Computed values

Within r2SCAN on HSE06 geometries, Ca on Y's site next to Ca on Y's site in cubic Y2O3 (space group Ia-3) (charge -1, spin 1/2, on the Y site with 6 O at a mean 2.28 Å and the Y site with 6 O at a mean 2.28 Å, about C1 symmetry, nucleus: O with 2 Y at 2.29 to 2.32 Å and 2 Ca at 2.49 to 2.63 Å, with the most spin) (remark: this charge is never the stable one; in a test radical the isotropic part was over 25% off the all-electron value) is found to have an isotropic hyperfine interaction with the oxygen-17 nucleus of -78.7 MHz and an anisotropic part b of the ¹⁷O hyperfine interaction (A∥ = a_iso + 2b) of -106 MHz. Sc_Si at the Si core of the vacancy-type Frank partial dislocation in SiC (silicon carbide) (space group #186) (4H polytype, b = 1/4[0001], line direction ⟨11-20⟩, fault plane (0001), lowest-energy core found, one defect every 12.3 Å along the line) was studied in HSE06 on r2SCAN geometries (remark: the same calculation in r2SCAN missed its lab check in Si; the clean core has a lower form, which was corrected for), where its defect–dislocation binding energy at midgap EF, q = 0 at the core and q = -1 in the bulk, positive for attraction equals 2.40 eV, its defect–dislocation interaction energy at defect charge q = 0, with attraction counted as positive equals 3.52 eV and its defect–dislocation interaction energy at defect charge q = -1, with attraction counted as positive equals 2.12 eV. A Fe atom occupying a Ga lattice site next to a Ge atom occupying a Ga lattice site (Fe_Ga–Ge_Ga) in α-gallium(III) nitride (charge +1, spin 5/2, about Cs symmetry, nucleus: Fe with 4 N at 1.95 to 2.01 Å, part of the defect and with the most spin) was studied in PBEsol on HSE06 geometries, where its atomic spin population (Voronoi partitioning) equals 3.831 electrons. Within r²SCAN, polar orthorhombic (Pca21) ZrO2 with In on 6.25% of the cation sites and compensating vacancies on 1.56% of the O sites (clamped to the polar phase's (001) plane at -2% biaxial strain, in its own lowest orientation, one quasi-random Zr30In2O63 cell) (remark: not checked against measurements) is found to have a shortest lattice parameter of the pseudocubic cell of 4.978 angstrom, an intermediate pseudocubic lattice parameter of 5.180 angstrom and a pseudocubic long-axis length of 5.308 angstrom. A Co atom (bonded to 5 C, and to Cu of the surface; one of 2 alike) of intact adsorbed Co2(CO)8 on bare Cu(111) (coverage 1.14 per nm²) was studied in r2SCAN on r2SCAN+rVV10 geometries (remark: at best metastable, as a reacted form is lower), where its Bader charge on Co in the ground state equals 0.55 e, its Bader charge of Co with the core hole (hole charge included) equals 0.42 e and its adsorbate's uptake of Bader electrons in response to core ionisation (overstates the charge transfer) equals 0.97. Bi on Al's site in α-Al2O3 (charge +1, spin 1/2, about C3 symmetry, nucleus: Al with 6 O at 1.84 to 1.98 Å, 3.23 Å from the atom with the most spin, mean of 3 alike) was studied in HSE (remark: the isotropic part lacks core polarization), where its a_iso(²⁷Al) equals -4.92 MHz and its ²⁷Al anisotropic hyperfine constant b (A∥ = a + 2b) equals 0.42 MHz. Within HSE, a Ta atom occupying a Hf lattice site next to a Zr atom occupying a Hf lattice site (Ta_Hf–Zr_Hf) in monoclinic hafnia (space group #14) (charge -1, spin 1, about C1 symmetry, nucleus: Hf with 7 O at 2.04 to 2.26 Å, 3.4 Å from the atom with the most spin) is found to have an atomic spin population (Voronoi partitioning) of 0.016 electrons and a d contribution to the site's PAW-sphere spin magnetisation of 0.015 electrons. Within r2SCAN+rVV10//rev-vdW-DF2, CH2OH adsorbed on Ru(0001) precovered with 2.5 acac per nm² (1.59 nm² cell, acac: acetylacetonate) (remark: the same calculation in rev-vdW-DF2 missed its lab check on clean surfaces; the clean surface's cell may differ in width) is found to have an adsorption energy difference from the bare surface (positive if weaker) of 0.21 eV. A Zn atom (neighbours O at 2.03, 2.05, 2.07, 2.29 and 2.31 Å; H at 1.69 Å; nearest metal Zn at 2.77 Å; 1.69 Å from the defect) at an O vacancy holding one H (charge -1; as H on metal; the missing O was bonded to 1 In, 2 Ga and 1 Zn; nearest metals Ga at 1.8 Å, In at 1.9 Å, Ga at 2.3 Å, Zn at 2.3 Å and Ga at 3.5 Å) in amorphous In-Ga-Zn-O (In:Ga:Zn = 3:2:1) was studied in HSE06 on r2SCAN geometries (remark: such values missed their lab check; a learned potential made the glass; metals trap two of the electrons, and in HSE06 such forms are almost never as stable as charge +1), where its ⁶⁷Zn quadrupole coupling constant (C_Q) equals -7.7 MHz and its asymmetry parameter of the nuclear quadrupole interaction equals 0.79. An O atom (bonded to 1 In and 3 Zn; to 1 In and 2 Zn without the defect; 2.99 Å from the defect) at an O vacancy holding two H (charge +2; as one H on metal and a hydroxyl; the missing O was bonded to 1 Ga and 3 Zn; nearest metals Zn at 1.9 Å, Zn at 2.0 Å, Zn at 2.3 Å, Ga at 3.1 Å and Zn at 3.4 Å) in amorphous In-Ga-Zn-O (In:Ga:Zn = 2:1:3) was studied in HSE06 on r2SCAN geometries (remark: such values missed their lab check; a learned potential made the glass), where its ¹⁷O quadrupolar coupling constant C_Q equals 3.82 MHz. A Pd atom occupying a Sn lattice site (Pd_Sn) in rutile stannic oxide (lowest-energy configuration for each charge state) was studied in DD-r2SCAN (remark: not checked against measurements), where its relaxation volume at charge +1, Fermi level at the top of the valence band equals -3.7 Å3 and its V_rel (q = +1, EF = CBM) equals 5.0 Å3. monolayer TiOBr2 (NbOI2 type) (optimized after seeding polar displacements) was studied in r2SCAN+rVV10 (remark: not checked against measurements), where its height difference h between the uppermost and lowermost atomic planes equals 3.64 angstrom, its in-plane electric polarisation (P_2D) equals 196 pC/m and its effective charge from the dipole moment per metal atom divided by its polar displacement equals 9.1 e. Within r²SCAN, an In atom (with a share of the trapped electrons; neighbours O at 2.11, 2.13 and 2.18 Å; nearest metal Ga at 2.75 Å; 1.49 Å from the defect) at an O vacancy (charge 0; the missing O was bonded to 1 In and 2 Ga; nearest metals In at 1.5 Å, Ga at 1.8 Å, Ga at 2.5 Å, Ga at 3.0 Å and Ga at 3.6 Å) in amorphous In-Ga oxide (In:Ga = 1:1) (remark: not checked against measurements; a learned potential made the glass; with the core hole its sign may differ) is found to have an In 1s BE shift (initial state only) vs. mean In BE of the defect-free film of 0.48 eV and an In 1s BE shift (initial state only, same atom, defective minus pristine) of 0.26 eV. Within HSE, the Ag interstitial (Ag_i) in diamond (carbon) (remark: a lower state may be missing; not converged with the cell's size; this method missed its lab check on levels) is found to have a zero-phonon line for hole capture in charge state -1 of 2.85 eV, a dFC (hole capture, initial charge state -1) of 0.19 eV, a mean phonon energy Eph for capture of a hole by the -1 charge state of 76 meV, a S (Huang–Rhys, lower bound) for h⁺ capture at q = -1 of 2.5, a classical hole capture barrier from the configuration coordinate diagram (initial charge -1) of 9.39 eV and a peak photon energy emitted if hole capture by the -1 charge state is radiative of 2.66 eV. Within DD-r2SCAN, a Mo atom occupying an In lattice site next to interstitial O (Mo_In–O_i) in bixbyite indium(III) oxide (lowest-energy configuration for each charge state) (remark: not checked against measurements) is found to have a relaxation volume at charge +3, Fermi level at the top of the valence band of 6.4 Å3, a V_rel (q = +3, EF = CBM) of 23.5 Å3, a lowest (most negative or least positive) strain derivative of the formation energy among defect orientations, (001) biaxial tension, charge state +3, Fermi level at the valence band maximum of -101 meV/%, an upper bound over defect orientations of the formation energy change per unit tensile biaxial strain in the (001) plane, charge +3, Fermi level at VBM of -37 meV/%, a dE_f/dε for uniaxial stress ∥ [110] (ε > 0 in tension, q = +3, EF = E_VBM, min. over orientations) of -65 meV/% and a max ∂E_form/∂ε for [110] uniaxial stress, tension positive, maximum taken over orientations, charge state q = +3, εF = VBM of -1 meV/%. Ru(C6H6)(chd) adsorbed on Al-terminated RuAl(100) precovered with 6.2 CH3 per nm² (1.61 nm² cell, chd: 1,3-cyclohexadiene) was studied in rev-vdW-DF2, where its maximum Ru-C bond length within the adsorbate equals 2.25 angstrom and its largest C-C bond length inside the adsorbate equals 1.53 angstrom. Within rev-vdW-DF2, molybdenum cluster (n = 5) on a bare monoclinic-phase ZrO2(-111) substrate (lowest-energy structure found, unreacted with the surface) (remark: the same calculation in r2SCAN+rVV10 missed its lab check) is found to have an E_form per atom (vs. bulk metal) of 2.32 eV, a per-atom atomisation energy of the adsorbed cluster into gas-phase atoms, leaving the clean slab of 4.44 eV and a binding energy relative to separate adsorbed clusters of 3 and 2 atoms (positive if bound) of 2.98 eV. Cleavage fracture on a (100) plane decorated with Al_Ti substitutional defects in TiN (titanium mononitride) (space group #225) (Al sheet, 2.79 per nm² or 1 per 4 primitive cells of the plane, charge-balanced cell, cut between atomic planes 2.12 Å apart, Ti and N outermost on either side, post-cleavage relaxed surface with Al) was studied in r²SCAN, where its Bader charge on Al equals 2.43 e, its minimum Al-N distance equals 1.956 angstrom and its height of aluminum relative to the outermost substrate atom equals -0.15 angstrom. A P atom occupying a Si lattice site next to an Y atom occupying a Hf lattice site (P_Si–Y_Hf) in hafnon (hafnium orthosilicate) (charge state +1, total spin 1/2, point group approx. Cs) was studied in PBEsol on HSE06 geometries, where its sum of Hf atomic spin populations equals -0.02 electrons, its sum of O atomic spin populations equals 1.04 electrons, its sum of P atomic spin populations equals 0.00 electrons, its sum of Si atomic spin populations equals -0.02 electrons and its sum of Y atomic spin populations equals 0.00 electrons. An O atom (of a hydroxyl; neighbours Ga at 1.88 Å (which has 4 O), In at 2.18 Å (6 O); H at 0.969 Å; 0.97 Å from the defect) at interstitial H (charge +1; as a hydroxyl; nearest metals Ga at 2.4 Å, In at 2.6 Å, Zn at 2.7 Å, Ga at 2.9 Å and Zn at 3.4 Å) in amorphous InGaZnO4 of low density (5.24 g/cm³) (1 eV broadening, energy scale calibrated to ZnO's measured peak) was studied in LAK with a full core hole on r2SCAN geometries (remark: not checked against measurements; a learned potential made the glass), where its X-ray absorption cross-section σ at O K-edge peak 1 of 3 equals 1.78 Mb, its maximum cross-section σ_max of O K-edge absorption peak 2 of 3 equals 0.81 Mb and its O K-edge absorption cross section at the 3rd of 3 peaks equals 0.52 Mb. Decohesion at a (0001) layer of interstitial helium atoms in Co (cobalt) (space group #194) (1 He per 4 primitive in-plane unit cells (planar density 4.78 × 10¹⁴ cm⁻²), electrically neutral cell, fracture plane between layers initially 1.98 Å apart) was studied in r2SCAN on rescaled PBEsol geometries (remark: not checked against measurements), where its change in work of separation per He solute atom vs. the undoped crystal, without surface relaxation equals -2.00 eV, its rigid-block cohesive strength estimated at the separation of maximum traction in PBEsol equals 22.0 GPa and its relative change in peak traction with respect to the pure crystal, estimated at the PBEsol peak opening equals -36.7 %. Within rev-vdW-DF2, atomic N on acac-precovered Rh(111) (1.9 acac/nm²) (1.57 nm² cell, acac: acetylacetonate) (remark: this method missed its lab check on clean surfaces; the clean surface's cell may differ in width) is found to have an adsorption energy difference from the bare surface (positive if weaker) of -0.01 eV. Within r2SCAN+rVV10, the band of the Mo-F stretch of F bonded to Mo and W (4 modes per cell) at the reacting site before the step WF5* → WF4* + F* (earlier: WF6 dissociates at its bond to F) on Mo(110) (clean) (in-plane cell area of 1.1 nm²) (remark: not checked against measurements) is found to have an IR band intensity per simulation cell (electric field along the surface normal) of 7.8 km/mol. The Ag interstitial (Ag_i) in ζ-niobium(V) oxide (chemical potentials referenced to the elemental phases) was studied in rev-vdW-DF2 with HSE06 band edges (remark: a lower state may be missing; not checked against measurements), where its defect formation energy at mid-gap equals 1.16 eV and its energetically most favorable charge state, Fermi level halfway between VBM and CBM equals 1 e. Sb diffusing by the vacancy mechanism in Ti2AlN (space group #194) (occupying the Al lattice site, associated with a missing Al atom) was studied in PBEsol on r2SCAN geometries (remark: not checked against measurements), where its Eb(solute–vacancy), with Eb > 0 for attraction equals 0.40 eV. Within r²SCAN, a freestanding (11-20) thin film (t = 1.13 nm) of MoP (molybdenum phosphide) (space group #187) (7 atomic layers thick, top surface covered by an ordered chlorine overlayer at 5.6 atoms nm⁻², T = 300 K, current ∥ [1-100]) (remark: not checked against measurements; magnetic here, unlike the bulk, perhaps spuriously; functionals differ widely on its moments; the adsorbed atoms are so close that they probably repel and overlap) is found to have a ballistic conductance per width G/W at -0.2 eV relative to the Fermi level of 4.03 G₀/nm, a ballistic conductance per width G/W at -0.1 eV relative to the Fermi level of 3.72 G₀/nm, a ballistic conductance per width G/W at +0.1 eV relative to the Fermi level of 4.27 G₀/nm and a ballistic conductance per width G/W at +0.2 eV relative to the Fermi level of 3.32 G₀/nm. the gas-phase ligand-exchange reaction SiH2(CH3)2 + AlH3 → SiH3CH3 + AlH2(CH3) was studied in ωB97M-V//ωB97X-D3(BJ) (remark: not checked against measurements), where its 298 K reaction enthalpy equals -1.1 kJ/mol, its free enthalpy of reaction ΔrG at 100 °C and 1 bar equals -8.9 kJ/mol, its free enthalpy of reaction ΔrG at 200 °C and 1 bar equals -10.6 kJ/mol, its free enthalpy of reaction ΔrG at 300 °C and 1 bar equals -12.3 kJ/mol and its free enthalpy of reaction ΔrG at 400 °C and 1 bar equals -13.9 kJ/mol. Within TASK, a regular Si-Si bond with added 2 F near the interface of Si4O5N2 on Si(001) (depth in a-Si4O5N2 = 0.1 Å, relative to interface 2) (remark: one site in one model; one charge is only metastable; the same calculation in HSE06 missed its lab check) is found to have an ε(+2/0) − E_VBM, Si of -0.95 eV. Within r2SCAN+rVV10, zinc blende GaN co-doped with 25% Mg and 8.33% Mo on the cation sites (stress-free, Ga32Mg12Mo4N48 SQS supercell, one configuration) (remark: not checked against measurements) is found to have a relative energy with respect to the wurtzite phase of -16.3 meV per formula unit. Within rev-vdW-DF2, the band of the bend of CH bonded to two C and Ru (mixed with the C-C stretch of CH bonded to two C and Ru; the 4th highest in wavenumber of 7 such; one mode per cell) at the reacting site after the step RuCp2 → C10H9Ru* + H* (RuCp2 dissociates at a C-H bond of a ring) on Ir(111) covered by a quarter monolayer of fcc-hollow O in a (2×2) structure (in-plane cell area of 1.0 nm²) (remark: such values missed their lab check in r2SCAN+rVV10; the product may have lower forms) is found to have a harmonic vibrational wavenumber ν̃ of 1165 cm-1. Within transition-state theory on ωB97M-V//r2SCAN+rVV10, the reaction In(CH3)3(g) + NH2* → NH(In(CH3)2)* + CH4(g) (exchange with a surface group; the two bonds swap partners) at a surface Al atom on otherwise H-covered AlN(0001) (H on three top atoms in four, a neighbouring Al bears H, 1.00 nm² cell) (remark: not checked against measurements; a lower path may exist; other bonds change too; the surface rearranged as it relaxed) is found to have a log10 of the number of barrier crossings per second per free site from the gas at 1 Torr, 1100 °C of -1.1, a log10 of the number of barrier crossings per second per free site from the gas at 1 Torr, 1350 °C of -0.7 and a log10 of the number of barrier crossings per second per free site from the gas at 1 Torr, 1600 °C of -0.5. the aqueous conversion of [Ge(H3SiO4)(H2O)3]⁺ (seesaw, singlet, ligand bound by 1 O, protonated at O ×3) to [Ge(H3SiO4)(H2O)2]⁺ (trigonal pyramidal, singlet, ligand bound by 1 O, protonated at O ×3) (balanced by liquid water; ligand, in any protonation state: silicate) was studied in PBE0-D3(BJ)/SMD//B3LYP-D4 with no outer waters (remark: not checked against measurements), where its standard ΔG at 25 °C equals -5.7 kJ/mol.